Simulation summary

| compound | space group | case | method | remark | ²⁷Al CQ [MHz] | Voronoi spin population of the atom [electrons] |
|---|---|---|---|---|---|---|
| theta-alumina | - | aluminum–oxygen divacancy (V_Al–V_O), charge -2, spin 1/2, on the Al site with 4 O at a mean 1.77 Å and the O site with 3 Al at a mean 1.83 Å, about Cs symmetry, nucleus: Al with 5 O at 1.85 to 1.99 Å, with the most spin, mean of 2 alike | DD-PBE0 on HSE06 geometries | - | 5.87 | 0.306 |
| wurtzite AlN | P63mc | Al on N's site, charge +3, spin 1/2, about C1 symmetry, nucleus: Al with 4 N at 1.84 to 1.90 Å, 4.57 Å from the atom with the most spin | DD-PBE0 on HSE06 geometries | this charge is never the stable one | -5.38 | 0.008 |